Compound	Space group	System	Theory	Calculated E_gap [eV]
C₄H₄TlI₃N₂	P-1	uniaxial ε_[010] = +1.5%, ε⊥ = 0	HSE06+D3(BJ)	2.94